Computed values

| Formula | Symmetry | System | Functional | Longest distance from Mo to its first shell of neighbours [Å] | Strain normal to the (001) plane [%] |
|---|---|---|---|---|---|
| Mo2CrN3 | Cmc2_1 | biaxial ε_∥ = -1.2%, (001) plane | DFT-PBEsol | 2.181 | 0.782 |